Simulation summary

Calculations on a Cl atom (bonded to W; Cl-W 2.27 Å) of intact adsorbed WOCl4 on bare, unpassivated (0001) surface of the α polymorph of Al₂O₃ (coverage 0.73 × 10¹⁴ cm⁻²) with HSE06 ΔSCF on r2SCAN+rVV10 geometries (remark: not checked against measurements; partly dissociated, with a bond stretched by over 18%; at best metastable, as a reacted form is lower; a bond of the surface opens; less sure, as electrons probably drifted into a level that the hole pulls down) yield an E_B(Cl 2p3/2) − E_B(Cl 2p3/2, Cl bonded to W in WOCl₄ gas) of -1.16 eV. Calculations on a Cl atom (in Cl2OS; bonded to S; Cl-S 2.43 Å) of reacted SOCl2 (turned into CH3Cl2OS (with CH3 from the slab, on Si)) on α-cristobalite SiO₂(101) surface with 2.4 OSi(CH3)3 and 2.4 OH groups per nm² (coverage 0.61 × 10¹⁴ cm⁻²) with PBEsol ΔSCF on r2SCAN+rVV10 geometries (remark: not checked against measurements; one of several forms of this termination; other products may be lower) yield an E_B(Cl 2p3/2) − E_B(Cl 2p3/2, Cl bonded to S in SOCl₂ gas) of -4.34 eV.